Task: estimate the PBEsol result for a Cd_Al center (next to 6 Al, 2 Ir and 6 Pt) in IrPt2NiAl4 (Pmm2) (12.5% Cd).
Answer: mean density of states in a window of roughly ±0.4 eV centred on EF 0.356 states/eV per atom

Task: estimate the PBE result for the (010) facet of ordered NiGe0.5Si0.5 (Pmn21) (10.7 Å film).
Answer: mean density of states in a window of roughly ±0.2 eV centred on EF 0.455 states/eV per atom

Q: What does PBE give for the (100) facet of ordered Sn0.5Si0.5O2 (P-421m) (9.1 Å film)?
A: The E_vac − E_CBM is 5.55 eV.

Task: estimate the RPBE result for the (111) facet of carbon (C) (Fd-3m) (6.2 Å film, hydrogen-capped).
Answer: ionization potential 3.72 eV